At the r²SCAN+U level, cubic K2MnF6 shows a net moment of 0.00 μB/atom. According to r²SCAN+U, InGaVF6 (space group P312, No. 149) has a net moment of 0.00 μB/atom. At the r2SCAN meta-GGA level, Fe3Al4 (space group C2/m, No. 12) shows a net moment of 0.00 μB/atom. At the r2SCAN meta-GGA level, Sr2InGa (space group P2_1/m, No. 11) shows a net moment of 0.00 μB/atom. According to r²SCAN+U, MnRhSnO6 (space group P4_2nm, No. 102) has a net moment of 0.22 μB/atom. At the r2SCAN meta-GGA level, CoIr5 (space group C2/m) shows a net moment of 0.00 μB/atom. At the r2SCAN meta-GGA level, Ra2CuSi2O7 (space group P-42_1m, No. 113) shows a net moment of 0.00 μB/atom. At the r2SCAN meta-GGA level, Zr4TiFe5 (space group P4/mmm, No. 123) shows a net moment of 0.41 μB/atom. According to r2SCAN meta-GGA, Cr5C2 (space group C2/c, No. 15) has a net moment of 0.07 μB/atom. According to r2SCAN meta-GGA, Gd2Te4O11 (space group C2/c) has a net moment of 0.00 μB/atom. At the r2SCAN meta-GGA level, Sc5TiAu6 (space group Immm, No. 71) shows a net moment of 0.19 μB/atom. According to r²SCAN+U, Cs2LaNp3O12 (space group C2/m, No. 12) has a net moment of 0.00 μB/atom. According to r2SCAN meta-GGA, Ti4Mn3Rh (space group Pmmm, No. 47) has a net moment of 0.19 μB/atom. At the r2SCAN meta-GGA level, Li3U2PuS6 (space group C2/m, No. 12) shows a net moment of 0.92 μB/atom. According to r2SCAN meta-GGA, Y8NiPd2 (space group C2/m, No. 12) has a net moment of 0.00 μB/atom. According to r2SCAN meta-GGA, FePt5 (space group Cmmm, No. 65) has a net moment of 0.87 μB/atom.